First-principles data

compound	case	theory	remark	s-channel spin population in the atom's projector augmented-wave sphere [electrons]	atomic p spin population (PAW sphere) [electrons]
amorphous InGaZnO4 (cooled at 3 K/ps)	O atom (neighbours Ga at 1.90 Å (which has 3 O), Zn at 1.97 Å (4 O), In at 2.19 Å (5 O), In at 2.32 Å (5 O); 2.32 Å from the defect) at an O vacancy (charge +1; the missing O was bonded to 1 In, 1 Ga and 2 Zn; nearest metals Ga at 1.6 Å, In at 2.1 Å, Zn at 2.5 Å, Zn at 2.5 Å and Zn at 3.7 Å)	LAK on r2SCAN geometries	a learned potential made the glass; this form is never the stable one in HSE06	0.008	0.057